Calculated properties

AlBMnO₆Sn [R3, rhombohedral] was studied in PBEsol, where its electron band mass equals 0.40 m0. Within PBEsol, Ba₂IrS₆Zn [Fm3̄m, cubic] is found to have a density of states N(E) averaged over approximately EF ± 0.2 eV of 1.266 states/eV per atom, a Voigt–Reuss–Hill shear modulus of 12.93 GPa, a modulus of elasticity (Hill average) of 36.67 GPa, a c11 of 108.8 GPa, a c12 of 58.27 GPa and a c44 of 7.96 GPa.